First-principles data

At the r²SCAN level, Al5 Hf3 [Pmmm] shows a shear modulus μ of 81.2 GPa, a Young modulus of 197 GPa, a Poisson ratio of 0.21, a volumetric mass density of 7.81 g/cm^3, a B of 114 GPa and a universal anisotropy of 0.24.

According to r²SCAN, Al3 Ru1 [Cmcm] has a mean Bader charge on ruthenium atoms of -4.16 e and a mean Bader charge on aluminum atoms of 1.39 e.